Simulation summary

| crystal | symmetry | method | result |
|---|---|---|---|
| Al₂Mg₂S₅ | P3̄m1, No. 164 | r²SCAN+rVV10 | rms displacement along one axis at 298 K (Mg) 0.103 Å; rms displacement along one axis at 298 K (Al) 0.093 Å; rms displacement along one axis at 298 K (S) 0.095 Å |
| danburite (CaSi₂B₂O₈) | - | r²SCAN | rms displacement along one axis at 298 K (Ca) 0.082 Å; rms displacement along one axis at 298 K (Si) 0.059 Å; rms displacement along one axis at 298 K (B) 0.067 Å; rms displacement along one axis at 298 K (O) 0.079 Å |
| Ba5V3O12F | P63/m | r²SCAN | rms displacement along one axis at 298 K (Ba) 0.097 Å; rms displacement along one axis at 298 K (V) 0.083 Å; rms displacement along one axis at 298 K (O) 0.121 Å; rms displacement along one axis at 298 K (F) 0.172 Å |
| RhCaBa₃O₆ | R3̄c, No. 167 | r²SCAN | rms displacement along one axis at 298 K (Ba) 0.080 Å; rms displacement along one axis at 298 K (Ca) 0.076 Å; rms displacement along one axis at 298 K (Rh) 0.061 Å; rms displacement along one axis at 298 K (O) 0.087 Å |
| FeMg₆O₈ | Fm3̄m, No. 225 | r²SCAN+U | rms displacement along one axis at 298 K (Mg) 0.066 Å; rms displacement along one axis at 298 K (Fe) 0.049 Å; rms displacement along one axis at 298 K (O) 0.064 Å |
| aravaipaite (Pb₃AlF₉·H₂O) | P1̄, No. 2 | r²SCAN | rms displacement along one axis at 298 K (Pb) 0.116 Å; rms displacement along one axis at 298 K (Al) 0.096 Å; rms displacement along one axis at 298 K (O) 0.130 Å; rms displacement along one axis at 298 K (H) 0.179 Å; rms displacement along one axis at 298 K (F) 0.146 Å |
| Pd₂Si | P6̄2m, No. 189 | r²SCAN | rms displacement along one axis at 298 K (Pd) 0.098 Å; rms displacement along one axis at 298 K (Si) 0.089 Å |
| Cd₂SrAs₂ | P3̄m1, No. 164 | r²SCAN+rVV10 | rms displacement along one axis at 298 K (Sr) 0.100 Å; rms displacement along one axis at 298 K (Cd) 0.110 Å; rms displacement along one axis at 298 K (As) 0.095 Å |
| heterosite FePO₄ | - | r²SCAN+U | rms displacement along one axis at 298 K (Fe) 0.071 Å; rms displacement along one axis at 298 K (P) 0.066 Å; rms displacement along one axis at 298 K (O) 0.084 Å |
| AlIn₇P₈ | F4̄3m, No. 216 | r²SCAN+rVV10 | rms displacement along one axis at 298 K (In) 0.101 Å; rms displacement along one axis at 298 K (Al) 0.094 Å; rms displacement along one axis at 298 K (P) 0.094 Å |
| SnCdCu₂SeS₃ | Cm, No. 8 | r²SCAN | rms displacement along one axis at 298 K (Cu) 0.137 Å; rms displacement along one axis at 298 K (Cd) 0.125 Å; rms displacement along one axis at 298 K (Sn) 0.098 Å; rms displacement along one axis at 298 K (Se) 0.105 Å; rms displacement along one axis at 298 K (S) 0.105 Å |
| ScVO3 | Pnma | r²SCAN+U | rms displacement along one axis at 298 K (Sc) 0.071 Å; rms displacement along one axis at 298 K (V) 0.058 Å; rms displacement along one axis at 298 K (O) 0.077 Å |
| TaCaO₂N | Pmc2₁, No. 26 | r²SCAN | rms displacement along one axis at 298 K (Ca) 0.085 Å; rms displacement along one axis at 298 K (Ta) 0.055 Å; rms displacement along one axis at 298 K (O) 0.081 Å; rms displacement along one axis at 298 K (N) 0.075 Å |
| fergusonite NbYO₄ | - | r²SCAN | rms displacement along one axis at 298 K (Y) 0.066 Å; rms displacement along one axis at 298 K (Nb) 0.063 Å; rms displacement along one axis at 298 K (O) 0.082 Å |
| BiGd₃O₇ | Cmcm, No. 63 | r²SCAN | rms displacement along one axis at 298 K (Gd) 0.072 Å; rms displacement along one axis at 298 K (Bi) 0.055 Å; rms displacement along one axis at 298 K (O) 0.086 Å |
| ZrF₄ | P2₁/c, No. 14 | r²SCAN | rms displacement along one axis at 298 K (Zr) 0.062 Å; rms displacement along one axis at 298 K (F) 0.096 Å |